Simulation summary

| Compound | Space group | System | Functional | Remark | Result |
|---|---|---|---|---|---|
| MgV$_{2}$O$_{4}$ | I4$_{1}$/amd | magnesium-site indium (In$_{Mg}$), 1/4 substitution | DFT-PBEsol | not the ground state | density of states N(E) averaged over approximately E$_{F}$ ± 0.4 eV 0.624 states/eV per atom; degree of spin polarisation around E$_{F}$ 69.80 %; total spin magnetic moment of the cell 16.39 μ_B; largest atomic spin magnetic moment 1.640 μ_B |
| orthorhombic Ru₂Cl₅I | Amm2, #38 | - | MVS | - | density of states N(E) averaged over approximately E$_{F}$ ± 0.4 eV 0.724 states/eV per atom |
| ZrNb$_{3}$N$_{4}$ | P$\bar{6}$m2 | nitrogen-site phosphorus (P$_{N}$) (next to 6 Nb), 1/16 substitution | DFT (r2SCAN) | - | density of states N(E) averaged over approximately E$_{F}$ ± 0.4 eV 0.280 states/eV per atom |
| Mn$_{2}$Ni$_{5}$Si | Pbam | manganese-site cobalt (Co$_{Mn}$), 1/8 substitution | DFT-PBEsol | - | density of states N(E) averaged over approximately E$_{F}$ ± 0.4 eV 0.763 states/eV per atom; degree of spin polarisation around E$_{F}$ -17.44 %; total spin magnetic moment of the cell 33.99 μ_B; largest atomic spin magnetic moment 3.228 μ_B |
| CaPtAl$_{2}$ | R3m | calcium-site hafnium (Hf$_{Ca}$), 1/8 substitution | r2SCAN+D3(BJ) | - | density of states N(E) averaged over approximately E$_{F}$ ± 0.4 eV 0.388 states/eV per atom |
| Ca$_{2}$AgZn$_{5}$ | P2$_{1}$/m | neutral silver self-interstitial (Ag$_{i}$), 32-site supercell | DFT (LDA) | - | density of states N(E) averaged over approximately E$_{F}$ ± 0.4 eV 0.469 states/eV per atom |
| Ti3Sn | Pm-3m | Si substituting for Ti, 1 in 24 | BEEF-vdW | - | density of states N(E) averaged over approximately E$_{F}$ ± 0.4 eV 1.400 states/eV per atom |
| SrMoNiP$_{2}$ | I$\bar{4}$m2 | neutral molybdenum-on-nickel antisite defect (Mo$_{Ni}$), 25-site supercell | MS-B86bl | - | density of states N(E) averaged over approximately E$_{F}$ ± 0.4 eV 0.535 states/eV per atom |
| δ-Al$_{3}$Ni$_{2}$ | - | nickel-site molybdenum (Mo$_{Ni}$), 1/12 substitution | AM05 | - | density of states N(E) averaged over approximately E$_{F}$ ± 0.4 eV 0.391 states/eV per atom |
| Ta$_{5}$W$_{4}$Pd | P4/mmm | neutral tungsten monovacancy (V$_{W}$) (8-fold site), 40-site supercell | r2SCAN+SOC | - | density of states N(E) averaged over approximately E$_{F}$ ± 0.4 eV 0.791 states/eV per atom |
| Nb$_{3}$Mo$_{13}$ | Pm$\bar{3}$m | neutral molybdenum monovacancy (V$_{Mo}$) (site 4 of 4), 32-site supercell | DFT-PBEsol | doubtful | density of states N(E) averaged over approximately E$_{F}$ ± 0.4 eV 0.630 states/eV per atom |
| NiCu3Al2 | P3m1 | - | hybrid DFT (HSE06) | - | density of states N(E) averaged over approximately E$_{F}$ ± 0.4 eV 0.324 states/eV per atom |
| SrAg$_{4}$Zn | P$\bar{6}$m2 | - | DFT-PBEsol | - | density of states N(E) averaged over approximately E$_{F}$ ± 0.4 eV 0.387 states/eV per atom; Voigt–Reuss–Hill shear modulus 27.53 GPa; E$_{VRH}$ 73.63 GPa; second-order elastic constant C$_{11}$ 107.7 GPa; second-order elastic constant C$_{12}$ 47.67 GPa; second-order elastic constant C$_{13}$ 61.83 GPa |
| TiTaMo$_{2}$Co$_{12}$ | P$\bar{6}$m2 | neutral tantalum-on-molybdenum antisite defect (Ta$_{Mo}$), 48-site supercell | r2SCAN+SOC | - | density of states N(E) averaged over approximately E$_{F}$ ± 0.4 eV 0.862 states/eV per atom |
| TiNbSi$_{4}$ | C2/m | - | DFT-PBEsol | - | density of states N(E) averaged over approximately E$_{F}$ ± 0.4 eV 0.413 states/eV per atom; Voigt–Reuss–Hill shear modulus 98.91 GPa; E$_{VRH}$ 244.2 GPa; Poisson's ratio (Hill) 0.234; longitudinal acoustic velocity (polycrystalline average) 7.630 km/s; transverse sound velocity v$_{t}$ of the polycrystalline aggregate 4.494 km/s |
| Hf2TiPt9 | P4/mmm | neutral Pt vacancy (site 3 of 4), 24-atom cell | DFT (r2SCAN) | - | density of states N(E) averaged over approximately E$_{F}$ ± 0.4 eV 0.403 states/eV per atom |
| CuGa$_{5}$ | I4/mcm | neutral gallium monovacancy (V$_{Ga}$) (10-fold site), 24-site supercell | DFT-PBEsol | doubtful | density of states N(E) averaged over approximately E$_{F}$ ± 0.4 eV 0.289 states/eV per atom |
| Ra$_{2}$CaPtO$_{6}$ | Fm$\bar{3}$m | oxygen-site nitrogen (N$_{O}$), 1/24 substitution | hybrid DFT (HSE06) | doubtful: the cells may differ in a second way, such as a distortion that only some of them made, so their differences needn't come from the stated change | density of states N(E) averaged over approximately E$_{F}$ ± 0.4 eV 0.377 states/eV per atom |
| Cr$_{3}$CAs | Cmcm | neutral chromium-on-arsenic antisite defect (Cr$_{As}$), 30-site supercell | DFT (LDA) | not the ground state | density of states N(E) averaged over approximately E$_{F}$ ± 0.4 eV 0.975 states/eV per atom; degree of spin polarisation around E$_{F}$ 3.09 %; total spin magnetic moment of the cell 3.342 μ_B; largest atomic spin magnetic moment 1.176 μ_B |
| Ni$_{3}$Sb$_{2}$As$_{2}$ | P2$_{1}$/c | nickel-site silver (Ag$_{Ni}$) (8-fold site), 1/12 substitution | DFT (LDA) | - | density of states N(E) averaged over approximately E$_{F}$ ± 0.4 eV 0.533 states/eV per atom |
| ScHfSb | P4/nmm | scandium-site magnesium (Mg$_{Sc}$), 1/8 substitution | DFT (r2SCAN) | - | density of states N(E) averaged over approximately E$_{F}$ ± 0.4 eV 0.677 states/eV per atom |
| BaNi$_{2}$Cu$_{3}$ | Cmcm | neutral interstitial oxygen (O$_{i}$), 24-site supercell | hybrid DFT (HSE06) | - | density of states N(E) averaged over approximately E$_{F}$ ± 0.4 eV 0.351 states/eV per atom |
| MgLaZn | P31m | Ga substituting for Zn (next to 6 La and 3 Mg), 1 in 9 | DFT-PBEsol | - | density of states N(E) averaged over approximately E$_{F}$ ± 0.4 eV 0.825 states/eV per atom |
| Hf$_{5}$Te$_{4}$ | I4/m | - | vdW-DF-cx | - | density of states N(E) averaged over approximately E$_{F}$ ± 0.4 eV 0.587 states/eV per atom |
| dihafnium silicide | I4/mcm | - | DFT-PBEsol | - | density of states N(E) averaged over approximately E$_{F}$ ± 0.4 eV 0.480 states/eV per atom |
| B2 PdCu | Pm$\bar{3}$m | palladium-site magnesium (Mg$_{Pd}$), x_Mg = 25% | DFT-PBEsol | - | density of states N(E) averaged over approximately E$_{F}$ ± 0.4 eV 0.337 states/eV per atom |
| Ir$_{2}$Pt | Cmcm | platinum-site nickel (Ni$_{Pt}$), 1/12 substitution | DFT-PBEsol | - | density of states N(E) averaged over approximately E$_{F}$ ± 0.4 eV 1.171 states/eV per atom |
| NiAg$_{2}$Al$_{5}$ | R3m | - | DFT (r2SCAN) | - | density of states N(E) averaged over approximately E$_{F}$ ± 0.4 eV 0.406 states/eV per atom |
| BaCu$_{3}$O$_{4}$ | Cmmm | copper-site tellurium (Te$_{Cu}$) (site 2 of 2), 1/12 substitution | DFT-PBEsol | doubtful: the moment doesn't fit the electron count, so bands are partly filled on this k-mesh | density of states N(E) averaged over approximately E$_{F}$ ± 0.4 eV 0.294 states/eV per atom; degree of spin polarisation around E$_{F}$ -4.08 %; total spin magnetic moment of the cell 1.86 μ_B; largest atomic spin magnetic moment 0.391 μ_B |
| A15 Nb$_{3}$Si | - | niobium-site manganese (Mn$_{Nb}$), 1/24 substitution | DFT (r2SCAN) | - | density of states N(E) averaged over approximately E$_{F}$ ± 0.4 eV 0.975 states/eV per atom |
| LaRh$_{6}$Se$_{8}$ | R$\bar{3}$ | neutral selenium-on-rhodium antisite defect (Se$_{Rh}$), 30-site supercell | hybrid DFT (HSE06) | - | density of states N(E) averaged over approximately E$_{F}$ ± 0.4 eV 0.224 states/eV per atom |
| half-Heusler MgPtSn | - | neutral platinum monovacancy (V$_{Pt}$), 24-site supercell | vdW-DF-C09 | - | density of states N(E) averaged over approximately E$_{F}$ ± 0.4 eV 0.431 states/eV per atom |